Sc4CN in C2/m, (010) surface, 6.5 Å film by DFT-PBEsol → surface energy σ 1.93 J/m²